Simulation summary

## AmMnSbO6 in P-31c
r²SCAN+U shifted to the HSE06 gap results
refractive index at 589 nm (across c): 2.48
refractive index at 589 nm (along c): 2.53